## BaPt₂SbAs (P2₁/m, No. 11)
r2SCAN results
formation enthalpy: -0.91 eV atom⁻¹

## ordered Zr₀.₅Ti₀.₅Mn₂ (C2/m, No. 12)
r2SCAN results
formation enthalpy: -0.14 eV atom⁻¹